DFT-HSE06 gives monoclinic Ca1 Li1 Mg2 N4 Sc1 Sr1 [P2₁/m] a calculated bandgap of 2.26 eV.
DFT-HSE06 predicts that orthorhombic Ag1 Mo1 S4 V1 [Cmcm] has a calculated bandgap of 0.83 eV.
DD-RSH-CAM with spin-orbit coupling predicts that monoclinic lanthanum oxyorthosilicate has a calculated bandgap of 7.70 eV. Experiment gives La2SiO5 (P21/c) an optical gap of 4.94 eV (undoped, indirect Tauc plot, diffuse reflectance).
DD-r2SCANH with spin-orbit coupling predicts that tetragonal TlInSe2 [I4/mcm] has a calculated bandgap of 1.21 eV. Experimentally, it has a band gap of 1.1 eV.
DFT-HSE06 predicts that orthorhombic La3 O7 Pa1 [Cmcm] has a calculated bandgap of 4.59 eV.
DFT-HSE06 predicts that orthorhombic Al2 Fe3 Si4 [Cmcm] has a calculated bandgap of 0.00 eV.
DFT-r2SCAN predicts that tetragonal Ba2 In1 O3 Sc1 Sn1 [P4/nmm] has a calculated bandgap of 0.00 eV.
DFT-HSE06 gives Mg6Ir2O9 [P-31m] a calculated bandgap of 3.68 eV.